Task: estimate the HSE06 hybrid DFT result for an indium-on-aluminum substitution (In_{Al}) in chalcopyrite AgAlSe₂ (1 in 10).
Answer: calculated widest gap in the density of states around EF 2.136 eV and calculated E_LUMO − E_HOMO 2.136 eV
In the lab, undoped AgAlSe2 (chalcopyrite, I-42d) shows a band gap of 2.55 eV.

Q: What does r2SCAN meta-GGA give for a (101̄0)-oriented slab of Sc₂FeCo₃ (about 8 Å thick (on the ordered crystal's own axes), with Zr for the outermost Sc)?
A: The calculated energy band gap is 0.00 eV.

Task: estimate the r2SCAN meta-GGA result for the neutral strontium vacancy (V_{Sr}) in Sr₂Au₃AgGa₄ [No. 115] (30-atom cell).
Answer: electronic density of states near the Fermi level (within about 0.4 eV) 0.424 states/eV per atom

Q: What does sX-LDA give for the (010) surface of MnSbS2Cl [Pnma] (3.8 Å film) (remark: not the ground state)?
A: The ionisation energy is 6.82 eV.

Q: What does DFT (PBEsol) give for the (100) surface of MnFe3Co [Imm2] (4.8 Å film) (remark: doubtful: the cells may differ in a second way, such as a distortion that only some of them made, so their differences needn't come from the stated change)?
A: The magnetic moment is 1.73 μB/atom.

Task: estimate the HSE06 hybrid DFT result for a lutetium-on-yttrium substitution (Lu_{Y}) in double perovskite Ba₂YSbO₆ (1 in 4).
Answer: unit-cell parameter a 8.400 Å, average of the 6 shortest interatomic distances from the doping site 2.203 Å and volume change per atom -0.486 %

Task: estimate the r2SCAN meta-GGA result for ScNiSn(101̄0) [No. 189] (6.2 Å film).
Answer: workfunction 3.73 eV

Q: What does r2SCAN meta-GGA give for the (110) surface of ZrNiBi [F-43m] (6.6 Å film)?
A: The specific surface energy is 0.98 J/m2.

Task: estimate the r2SCAN meta-GGA result for a cadmium-on-aluminum substitution (Cd_{Al}) (site 1 of 3) in TiRu₆Al₅ [No. 12] (1 in 15).
Answer: unit-cell parameter a 4.264 Å, cell length b 12.75 Å, length of lattice vector c 6.016 Å, average of the 8 shortest interatomic distances from the doping site 2.666 Å and volume change per atom 1.276 %

Q: What does HSE06 hybrid DFT give for V₂Mn₃CoSi₂ [No. 160] (remark: doubtful: it includes the strain energy of another functional's geometry)?
A: The formation energy from the elements is -0.03 eV atom⁻¹.

Task: estimate the HISS result for a nanosheet of AgBrCl [No. 8] (4 layers).
Answer: calculated energy band gap 0.00 eV

Q: What does optB88-vdW give for MgPd₇Te₂ [No. 139]?
A: The electronic density of states near the Fermi level (within about 0.4 eV) is 0.467 states/eV per atom.

Task: estimate the HSE06 hybrid DFT result for MgAcReO₆(112̄0) [No. 149] (10.5 Å film).
Answer: ionisation energy 7.20 eV

Q: What does PET-MAD-S 1.6 (machine-learned potential) give for a neutral Si-on-Ge antisite in GeSi7 [Pmma] (32-atom cell, Si-rich)?
A: The E_f is 0.00 eV.

Q: What does MACE-MPA-0 (machine-learned potential) give for Zr₃Co₂Cu₃ [No. 189]?
A: The bulk modulus is 134 GPa.

Task: estimate the MS1 result for Ru₂Rh₂Co₅ [No. 44].
Answer: magnetic moment 1.16 μB/atom